Simulation summary

- SiCl4 adsorbed on the clean Ni(100) surface, not dissociated, surface concentration 1.04E14 cm-2: r2SCAN+rVV10 (remark: at best metastable, as a reacted form is lower in r2SCAN+rVV10) shortest bond length between an Cl atom of the adsorbate and an Ni atom of the surface 2.36 Å, largest change in silicon-chlorine bond length on adsorption 0.037 Å
- Mo((CH3)3CNH)((CH3)3CN)(NH) adsorbed on Mo/N-terminated β-Mo2N(001): rev-vdW-DF2 net Bader charge of the adsorbate -0.91 e, ΔΦ_ads at an area of 1.62 nm² per adsorbate -0.81 eV, upper end of the adsorbate's harmonic vibrational spectrum 3331 cm⁻¹
- layer of atomic N on the Ni/Si-terminated NiSi(111) surface, axes b < a < c, 5.2 N atoms/nm²: RPBE on rescaled rev-vdW-DF2 geometries (remark: the same calculation in rev-vdW-DF2 missed its lab check on pure metals; the layer reconstructs the surface, and other reconstructions may be lower) mean adsorption energy per N atom (N taken from gaseous NH3 minus 3/2 H2, negative if exothermic) 0.48 eV
- fluorite-type CoSi2 (Fm-3m), (110) top surface, current in that plane and perpendicular to [1-10], single crystal with fully diffuse surfaces: r2SCAN + a Boltzmann size-effect model (remark: not checked against measurements; its bulk resistivity comes from a calculation that missed its lab check) ρ_film (5 nm, 295 K) 16.1 μΩ-cm, ρ_film (10 nm, 295 K) 12.6 μΩ-cm, ρ_film (20 nm, 295 K) 10.7 μΩ-cm
- bixbyite diindium trioxide, Ni on the In site (Ni_In), charge +1, on the In site with 6 O at 2.18 Å, atom: In with 6 O at 2.11 to 2.23 Å, 3.8 Å from the defect: HSE06 ΔSCF on r2SCAN geometries (remark: such values missed their lab check, which had only other elements) In 3d binding energy shift with respect to the corresponding site in the pristine bulk 0.35 eV, In 3d core-level binding energy shift relative to the average over In sites in the perfect crystal 0.36 eV
- nitrided SiO2 on Si(001), model's 3 Si atoms bonded to two Si, one N and one O in the Si in a stack: PBEsol on HSE06 geometries (remark: atoms' shifts narrowly missed their lab check; one small model of the interface; the frozen core made Si's shifts 12% too large in test molecules) site-averaged Si 2p XPS binding energy shift from the mean peak position inside the Si (initial-state approximation) 1.02 eV, min ΔEB(Si 2p, initial state) relative to the Si interior mean 0.93 eV, max initial-state ΔEB(Si 2p) relative to the mean EB inside the Si 1.09 eV
- the reaction CH2NCH2* + O* → CH2NCH* + OH* on Cu(111): r2SCAN+rVV10//rev-vdW-DF2 (remark: the same calculation in rev-vdW-DF2 missed its lab check) E_act vs. separately adsorbed reactants 1.01 eV
- a-Si3N4 with 4.3 NH2/nm² and 4.3 NH/nm², reaction [C5H7O2]* + Ru(tmm)(CO)3 → [C5H7O2]Ru(tmm)(CO)2* + CO (Ru(tmm)(CO)3 = tricarbonyl(trimethylenemethane)ruthenium) at a full inhibitor layer of acetylacetone (enol) (bound by Hacac + NH2* → C5H7O2* + NH3; 3.4 per nm²), 1.16 nm² surface unit cell, gas-phase pressure of 10 Pa: transition-state theory on rev-vdW-DF2//r2SCAN+rVV10 (remark: not checked against measurements; from a constrained structure, not a true saddle; its edge-sharing tetrahedra may be unusually reactive; one patch of a glass that a learned potential made; the slab has a lower form; with estimated vibrations) log10 of the net rate per site in s⁻¹ at 150 °C, ignoring competing reactions -17.9, log10 of the net rate per site in s⁻¹ at 250 °C, ignoring competing reactions -14.5, log10 of the net rate per site in s⁻¹ at 350 °C, ignoring competing reactions -12.2
- the gas-phase dissociation WF5(NHMe) → WF5 + NHMe: PBE0-D3(BJ)//ωB97X-D3(BJ) (remark: not checked against measurements) dissociation energy at 0 K 3.22 eV
- decomposition of NH3* to NH2* + H* over Rh(111) in the presence of coadsorbed cyclopentadienyl (Cp) at 1.9 nm⁻², simulation cell of 1.57 nm² in the surface plane: RPBE//rev-vdW-DF2 (remark: the clean surface's cell may differ in width) ΔΔE_TS (covered − clean, each vs. gas phase) 0.15 eV
- near-interface regular In–O bond, a-Al2O3 on a-InGaZnO4, 3.3 Å into the amorphous InGaZnO4 from interface 2, total charge 0, reaction: In-O + H2 → In-H + H-O: RPBE (remark: one path at one site in one model; may include a change elsewhere in the stack; the products have a lower arrangement; not checked against measurements) final-state energy relative to the isolated neutral site and gas-phase H2 1.58 eV
- the bcc W(110) / C11b WSi2(110) junction, listed from the bottom up, matched at 10:4 surface cells, strained by up to 0.5%, each crystal's close-packed rows turned from the last one's by 5°: DFT-r2SCAN (remark: an idealized interface) W–WSi2 interlayer spacing (W bottom, WSi2 top) 2.31 Å, shortest W–Si bond across the interface of lower W and upper WSi2 2.59 Å, shortest W-W distance (between the lower W and the upper WSi2) 2.73 Å
- AlEt3 adsorbed on hydroxylated anatase TiO2(001), with 4.7 terminal OH per nm², not dissociated, surface concentration 0.78E14 cm-2: HSE06-D3//r2SCAN+rVV10 (remark: not checked against measurements; the real surface's reconstruction is left out; counts from the monomer, though the vapour can be largely dimers) adsorption energy E_ads (negative = exothermic) -1.59 eV
- dissociation of adsorbed Si2H6 into 2 adsorbed SiH3 on the Si-terminated TaSi2(10-12) surface: harmonic transition-state theory on optB88-vdW//rev-vdW-DF2 (remark: the same calculation in rev-vdW-DF2 missed its lab check on barriers; it probably has a faster way to split; no saddle, as the path falls straight to the products) common logarithm of the rate constant of the back reaction in s⁻¹ per site, at 300 °C and unit coverages 5.0, common logarithm of the reaction probability per molecule striking the surface from the gas at 300 °C 0.0
- Si-N bond breaking in silicon nitride (modeled by the cluster SiF3-N(SiH3)2) by H2O with assistance from F⁻ in aqueous solution, extra explicit H2O: 3, etchant: 1 M, path: second alternative to the lowest found, mechanism: associative: ωB97M-V/SMD//B3LYP-D4 (remark: this method missed its lab check; rough, as a constrained structure stands in for a saddle; ωB97M-V's Si-N barriers are far below those from measured etch rates) overall free-energy barrier ΔG‡ (25 °C, largest climb from the reactants or any earlier minimum) 77.1 kJ mol⁻¹
- amorphous In-Ga oxide (In:Ga = 3:1), O atom (bonded to 4 In; 3.39 Å from the defect) at an O vacancy (charge 0; the missing O was bonded to 3 In and 1 Ga; nearest metals In at 1.9 Å, In at 2.2 Å, In at 2.5 Å, Ga at 3.1 Å and Ga at 3.5 Å): LAK on r2SCAN geometries (remark: such values missed their lab check; a learned potential made the glass; it may ionize in a larger cell; includes a lasting rearrangement of the glass) C_Q(¹⁷O) -1.97 MHz
- Cl substituting for Ni at the Σ3 (111)[1-10] symmetric tilt grain boundary in CsCl-type NiAl, 7.04 solute atoms per nm²: LAK + Landauer transport (remark: the same calculation in r2SCAN missed its lab check on pure metals' clean boundaries; the solute changed the boundary's structure; the solute may have parted the grains; may not be converged) additional specific resistance due to the solute 16.0 fΩ m², RA 16.8 fΩ m², mean electron reflectance 94.8 %, area-normalized Landauer conductance 0.05652 ×10¹⁵ S/m²
- gaseous GeCl(PMe3), name: chloro(trimethylphosphine)germanium: ωB97M-V//ωB97X-D3(BJ) (remark: not checked against measurements) adiabatic electron affinity 0.50 eV
- pristine Mo(110), reaction Ru(tmm)(CO)3 → Ru(tmm)(CO)2* + CO* (Ru(tmm)(CO)3 = tricarbonyl(trimethylenemethane)ruthenium) at a full inhibitor layer of trimethoxy(propyl)silane (bound by Si(nPr)(OMe)3 → SiC5H13O2* + CH2O* + ½ H2; 2.0 per nm²), 1.54 nm² surface unit cell, gas-phase pressure of 10 Pa: transition-state theory on optB88-vdW//r2SCAN+rVV10 (remark: not checked against measurements; from a constrained structure, not a true saddle; the inhibitors move aside, over an unknown barrier; the product can fall back, so it assumes a further step that takes 1 s; the top may be a constrained point on the way into the layer; with estimated vibrations) log10 of the net rate per site in s⁻¹ at 150 °C, ignoring competing reactions -7.1, log10 of the net rate per site in s⁻¹ at 250 °C, ignoring competing reactions -8.7, log10 of the net rate per site in s⁻¹ at 350 °C, ignoring competing reactions -9.8
- A-lanthanum sesquioxide, H–H complex (H_i–H_i), charge +2, on the O site with 4 La at 2.37 to 2.45 Å, atom: O with 1 H at 0.99 Å, 6 La at 2.64 to 3.05 Å and 1 O at 2.68 Å, 1.0 Å from the defect: DFT-r2SCAN net Bader charge on O in the ground state -1.42 e, shift in the QTAIM atomic charge of O from its value in the defect-free crystal 0.02 e
- dissociative (e,2e) ionization of gas-phase AlH(NCO) to NCO⁺ and neutral AlH: CCSD(T)//ωB97X-D3(BJ) (remark: not checked against measurements) 0 K thermochemical threshold energy 15.46 eV
- technetium–tungsten neutral-atom pair in isolation, different orbitals for different spins, lowest state found: scalar-relativistic r2SCAN expectation value of the total spin-squared operator S² at r = 0.35 Å 0.76, expectation value of the total spin-squared operator S² at r = 0.4 Å 1.43, expectation value of the total spin-squared operator S² at r = 0.45 Å 3.76, expectation value of the total spin-squared operator S² at r = 0.5 Å 3.75, expectation value of the total spin-squared operator S² at r = 0.6 Å 3.75, expectation value of the total spin-squared operator S² at r = 0.7 Å 3.76
- graphite(0001), one impact of a neutral 5 eV Ar atom, incident at 45° from the normal, on a line that passes 1.42 Å from C at the top and 0.43 Å from C at the top, slab at 0 K, depths below the host's highest atom, negative above it: r2SCAN molecular dynamics (remark: the total energy wasn't well conserved; one trajectory, not a mean) potential energy gained by the system at time 1.3 fs -0.03 eV, potential energy gained by the system at time 15.6 fs 0.13 eV, potential energy gained by the system at time 28.6 fs 0.81 eV, potential energy gained by the system at time 44.2 fs 1.74 eV, potential energy gained by the system at time 62.4 fs 1.80 eV, potential energy gained by the system at time 80.6 fs 1.52 eV
- complexation equilibrium [Zn(NH3)5]²⁺ + NH3 ⇄ [Zn(NH3)6]²⁺ in water: ωB97M-V/SMD//B3LYP-D4 with 12 explicit outer waters (remark: this method missed its lab check; the method's mean absolute error on like measurements is 1.8 log units) log K for binding at 25 °C 0.2, ΔG°_rxn(25 °C) -1.1 kJ mol⁻¹